DFT results

With HSE06 on r2SCAN geometries, we obtain for an O atom (bonded to 1 Ga and 2 Zn; 2.87 Å from the defect) at interstitial H (charge -1; as a hydroxyl; nearest metals Ga at 2.4 Å, In at 2.6 Å, Ga at 2.7 Å, Ga at 2.9 Å and Zn at 3.1 Å) in a-InGaZnO4 obtained at a quenching rate of 3 K ps⁻¹ (remark: such values missed their lab check; a learned potential made the glass; metals trap two of the electrons, and in HSE06 such forms are almost never as stable as charge +1) a ¹⁷O C_Q of 4.17 MHz.